Simulation summary

bare Ir(111), surface Ir atom (bonded to 9 Ir, and to Mo of the adsorbate; level with the adsorbate-free surface's top heavy atom; one of 2 alike) beside reacted Mo(CO)6 (split into C4MoO4 (on Ir) and 2 × CO (on Ir)), coverage 0.98 per nm² by RPBE ΔSCF on r2SCAN+rVV10 geometries (remark: its lab check passed, but had no case like this; other products may be lower) → Ir 4f7/2 BE (vs. E_F, one-point calibration to experiment) 60.39 eV, E_B(Ir 4f7/2) − E_B(substrate Ir 4f7/2) -0.42 eV